{"compound": "Fe2UCSi(100) surface", "space_group": "Cmcm, #63", "system": "5.5 Å film", "method": "PBEsol", "remark": "doubtful", "magnetic moment [μB per atom]": 0.42}
{"compound": "InAl5P4As2", "space_group": "Pm", "system": "neutral P vacancy (site 2 of 4), 24-atom cell, from the pure elements", "method": "r2SCAN", "formation energy [eV]": 4.47}
{"compound": "Zn5HgS3Se3", "space_group": "Pm, #6", "system": "Cl_S center (next to 2 Hg and 2 Zn), 1 in 6", "method": "r2SCAN", "lattice constant a [Å]": 6.976, "lattice constant b [Å]": 3.962, "lattice constant c [Å]": 9.810, "mean distance from the doped site to its 4 nearest neighbours [Å]": 2.640, "change in volume per atom [%]": 2.266}
{"compound": "RuPtNi2Al4", "space_group": "P4mm", "system": "(110) surface, 8.5 Å film", "method": "r2SCAN+rVV10", "density of states within about 0.2 eV of the Fermi level [states/eV per atom]": 0.370}
{"compound": "La3YIn4", "space_group": "P4/mmm", "method": "r2SCAN", "density of states within about 0.4 eV of the Fermi level [states/eV per atom]": 0.614}
{"compound": "Al6ZnAg3(10-10) surface", "space_group": "P-3m1, #164", "system": "10.2 Å film", "method": "HSE06", "remark": "doubtful: it includes the strain energy of another functional's geometry", "surface energy [J/m²]": 0.84}
{"compound": "MgCa4Te5(11-20) surface", "space_group": "R-3m, #166", "system": "4.4 Å film", "method": "LDA", "electron affinity [eV]": 2.96}
{"compound": "AlAg2Ti3", "space_group": "P4/mmm, #123", "method": "EAM (force field)", "volume [Å³ per atom]": 17.6}
{"compound": "CuScGe", "space_group": "P-62m, #189", "system": "In_Ge center (next to 6 Cu and 3 Sc), 11.1% In", "method": "vdW-DF3-opt2", "density of states within about 0.4 eV of the Fermi level [states/eV per atom]": 0.296}
{"compound": "In3Ni3Mg2", "space_group": "P63/mcm, #193", "system": "neutral Mg_i center, 32-atom cell", "method": "r2SCAN", "density of states within about 0.4 eV of the Fermi level [states/eV per atom]": 0.308}
{"compound": "Al2GaInP4", "space_group": "Pmm2, #25", "system": "neutral Al_i center, 64-atom cell", "method": "HSE06", "calculated widest gap near the Fermi level [eV]": 1.672, "calculated gap between filled and empty levels [eV]": 0.000}
{"compound": "SnPb2S2Te(10-10) surface", "space_group": "P-3m1, #164", "system": "7.4 Å film", "method": "r2SCAN", "surface energy [J/m²]": 0.20}